crystal & space group & functional & result \\
\hline
Ba$_2$P$_6$O$_{17}$ & #4 & DFT (r2SCAN) & nearest neighbours (P–O) 1.46 Å; nearest neighbours (Ba–O) 2.63 Å \\
La2AsTe & R-3m & r²SCAN+rVV10 & field gradient Vzz (La) 0.32 ×10²¹ V/m²; field gradient's asymmetry (La) 0.00; quadrupole coupling size (La) 1.58 MHz; highest NQR line (La) 0.340 MHz; field gradient Vzz (As) 0.96 ×10²¹ V/m²; field gradient's asymmetry (As) 0.00 \\
MgCo$_6$As$_3$P & #187 & DFT (r2SCAN) & field gradient Vzz (Mg) -0.28 ×10²¹ V/m²; field gradient's asymmetry (Mg) 0.61; quadrupole coupling size (Mg) 1.36 MHz; highest NQR line (Mg) 0.383 MHz; field gradient Vzz (As) -7.60 ×10²¹ V/m²; field gradient's asymmetry (As) 0.83 \\
SmTiO$_3$ & #62 & r²SCAN+U & bulk over shear modulus 2.56; longitudinal sound speed 6.49 km/s; transverse sound speed 3.29 km/s; mean sound speed 3.68 km/s; Debye temperature 478 K; minimum lattice thermal conductivity 1.4 W/(m K) \\
TaCo6Ga5 & Cmmm & DFT (r2SCAN) & resistivity times mean free path along worst axis 56.8 ×10⁻¹⁶ Ω m² \\
Sr$_4$Nb$_3$O$_{10}$ & #139 & DFT (r2SCAN) & resistivity times mean free path along worst axis 67.8 ×10⁻¹⁶ Ω m² \\
BiTeO$_4$F & #12 & r²SCAN shifted to the HSE06 gap & refractive index at 589 nm (at 21° from c) 1.98; refractive index at 589 nm (along b) 2.02; refractive index at 589 nm (at 37° from a) 2.03 \\
Cs$_2$Te$_2$ & #55 & r²SCAN+rVV10 & shear modulus 10.1 GPa; Young's modulus 24.9 GPa; Poisson ratio 0.24; density 4.94 g/cm³; hydrostatic bulk modulus 15.6 GPa; universal anisotropy index 0.15 \\